| Formula | Symmetry | Case | Method | Remark | γ_surf [J m-2] |
|---|---|---|---|---|---|
| åkermanite (Ca2MgSi2O7) | - | (111) surface plane | r2SCAN | - | 1.1 |
| Hg2SnSiAs4 | No. 82 | (110) surface plane | r2SCAN+rVV10 | - | 0.6 |
| Ag2SiTe2Se | No. 44 | (112) surface plane | r2SCAN+rVV10 | - | 0.3 |
| Li4Mn3OF11 | No. 1 | (02-1) surface plane | r2SCAN+U | may be polar | 0.4 |
| Sr2P2Se6 | No. 14 | (010) surface plane | r2SCAN | - | 0.3 |
| KHo(CO3)2 | C2/c | (001) surface | r2SCAN | - | 0.4 |
| Fe3Ni3B2 | No. 4 | (100) surface plane | r2SCAN | - | 2.5 |
| YRhO3 | Pnma | (101) surface | r2SCAN+rVV10 | may be polar | 2.3 |
| MgAu7 | Fm-3m | (211) surface | r2SCAN+rVV10 | - | 1.3 |
| CsCl-type RuGa | - | (211) surface plane | r2SCAN | - | 2.1 |
| Ti3WMo2B4 | No. 38 | (001) surface plane | r2SCAN | - | 3.4 |
| Sc4V23HgGe24 | No. 5 | (110) surface plane | r2SCAN | - | 1.7 |
| Ga7BSe20 | Cm | (10-1) surface | r2SCAN+rVV10 | may be polar | 0.2 |
| NaSr2AlP3 | No. 12 | (11-2) surface plane | r2SCAN+rVV10 | - | 0.9 |
| inverse spinel MgIn2O4 | No. 74 | (103) surface plane | r2SCAN | - | 1.4 |
| Nb3C2 | No. 12 | (201) surface plane | r2SCAN | - | 2.4 |
| CoIr2Te6 | No. 12 | (201) surface plane | r2SCAN | - | 0.5 |
| BaIrO3 | No. 15 | (010) surface plane | r2SCAN | - | 0.8 |
| Hf2Ta2Al3 | No. 191 | (0001) surface plane | r2SCAN | - | 2.3 |
| Tl24CaZn7Cl40 | No. 119 | (112) surface plane | r2SCAN | - | 0.1 |
| A15 Mo3Pt | No. 223 | (111) surface plane | r2SCAN | - | 2.9 |
| Tb3Au3Ga8 | No. 71 | (130) surface plane | r2SCAN | - | 1.0 |
| tetragonal double perovskite Sr2GaSbO6 | - | (110) surface plane | r2SCAN+rVV10 | - | 1.6 |
| Hf3TaGa2 | No. 42 | (113) surface plane | r2SCAN | - | 2.2 |